Simulation summary

PBEsol0 gives low quartz (silicon(IV) oxide) (remark: doubtful: it includes the strain energy of another functional's geometry) a relative energy E_rel (reference: C2221 structure) of 1.72 meV per atom.